Computed values

PbSiGe10 (space group P1) / RPBE / E_form: 0.21 eV per atom
Sn3ZrSe8 (space group P-3m1) / PET-OMat-S+D3(BJ) (machine-learned potential) / E_form: -0.58 eV per atom
VWCN (space group R3m) / r2SCAN+rVV10 (remark: doubtful: it includes the strain energy of another functional's geometry) / E_form: -0.46 eV per atom
orthorhombic magnesium silicon nitride / PET-OMat-S (machine-learned potential) / E_form: -1.23 eV per atom
LiAsSe2 (space group C2/m) / PBE+D3 (remark: doubtful: it includes the strain energy of another functional's geometry) / E_form: -0.58 eV per atom
VNbTa2N4 (space group Amm2) / r²SCAN / E_form: -1.34 eV per atom
La2Mg3Cd5 (space group Amm2) / PET-MAD-S 1.6 (machine-learned potential) / E_form: -0.22 eV per atom
Sn2SiGeO8 (space group Imm2) / GGA-PBEsol / E_form: -1.95 eV per atom
Mo3PtTe4Se4 (space group Pm) / r2SCAN+rVV10 (remark: doubtful: it includes the strain energy of another functional's geometry) / E_form: -0.32 eV per atom
Ga6P3SbAs2 (space group Pm) / DFT-LDA (remark: doubtful: it includes the strain energy of another functional's geometry) / E_form: -0.29 eV per atom
CaF2 (space group Fm-3m) / GGA-PBEsol (remark: doubtful: it includes the strain energy of another functional's geometry) / E_form: -3.92 eV per atom [expt.: formation enthalpy -290 kcal/mol (298 K)]
GeSb2SeTe3 (space group R3m) / PET-OMat-S (machine-learned potential) (remark: doubtful: it includes the strain energy of another functional's geometry) / E_form: -0.15 eV per atom
Si8GeCSn6 (space group Amm2) / GGA-PBE / E_form: 0.27 eV per atom
Co3Ti3Ge2Si (space group P-62m) / GGA-PBE (remark: doubtful: it includes the strain energy of another functional's geometry) / E_form: -0.65 eV per atom
VZrHf2N4 (space group Cmmm) / r²SCAN (remark: doubtful: it includes the strain energy of another functional's geometry) / E_form: -1.74 eV per atom
WMoSe4 (space group Pmmn), sheet, 1 layer / PET-OMAD-S+D3(BJ) (machine-learned potential) / E_form: -0.47 eV per atom
SeS3 (space group Cmc21) / PBE+D3(BJ) / E_form: 0.15 eV per atom
CdZn3MgO5 (space group Cm) / PBE+D3(BJ) (remark: doubtful: it includes the strain energy of another functional's geometry) / E_form: -1.57 eV per atom
Cu2SrO2 (space group I41/amd) / rSCAN (remark: doubtful: it includes the strain energy of another functional's geometry) / E_form: -1.50 eV per atom
Ta3Ga2 (space group P4/mbm) / RPBE (remark: doubtful: it includes the strain energy of another functional's geometry) / E_form: -0.20 eV per atom
NbTa5O15 (space group P1) / GGA-PBE (remark: doubtful: it includes the strain energy of another functional's geometry) / E_form: -2.82 eV per atom
L12 PtFe3 / PW91 (remark: doubtful: it includes the strain energy of another functional's geometry) / E_form: -0.07 eV per atom
MoW2Si6 (space group C2/m) / WC (remark: doubtful: it includes the strain energy of another functional's geometry) / E_form: -0.46 eV per atom
TaVTe8 (space group P422) / PET-OMat-S (machine-learned potential) / E_form: -0.22 eV per atom